First-principles data

formula; space group; case; functional; calculated lowest direct bandgap [eV]
BrINbSe2; P-1, #2; 2D sheet, 4L; HSE12s; 1.840
Br2OY2; C2/m, #12; 2D sheet, thickness 1 layer; HISS+SOC; 0.671
CuPdBiSe3; P212121; (010) surface, 7.9 Å film; HISS; 0.940
Cl2FrK(11-20) slab; R-3m, #166; 4.7 Å thick layer; HSE12s+SOC; 5.588
LaPtSbO6; P312; (11-20) surface, 5.3 Å film; DFT-HSE06; 2.593
ordered In0.75Ga0.25P0.25As0.75(010) slab; Cm, #8; 4.2 Å thick layer; GW (G0W0@PBEsol); 2.933
PbAt2; P63mc; sheet, 2 layers; SCAN; 2.128
SiSSe; P21/c; sheet, 1 layer; HSE06+D3; 4.104
AuLaO(101) slab; P4/nmm, #129; 10.6 Å thick layer; DFT-HSE06; 0.991
Br4CaK2; -; slab model of the (100) surface, ca. 12 Å thick, in the ordered crystal's own setting; DFT-HSE06; 5.332
NaRaIrH6; F-43m; -; HISS+SOC; 4.784
Ga2S2Te(010) slab; Cc, #9; 10.4 Å thick layer; DFT-HSE06; 1.752
Br3HgRb; C2/m, #12; -; N12-SX; 3.350
LiO2RbZn(100) slab; I-4m2, #119; 7.0 Å thick layer; HISS; 3.804
ordered In0.5Al0.5P0.25Sb0.75(010) slab; Cm, #8; 8.7 Å thick layer; HSEsol; 1.797
ordered AlP0.8Sb0.2(100) slab; I-4, #82; 8.8 Å thick layer; DFT-HSE06; 1.083